Simulation summary

C15H9I2N (P-1, No. 2)
functional: r2SCAN+rVV10
C 2p orbital occupancy per atom: 2.8
centre of gravity of the occupied C 2p states with respect to the top of the valence band: -4.63 eV
H 1s orbital occupancy per atom: 0.7
centre of gravity of the occupied H 1s states with respect to the top of the valence band: -5.60 eV
N 2p orbital occupancy per atom: 3.5
centre of gravity of the occupied N 2p states with respect to the top of the valence band: -3.84 eV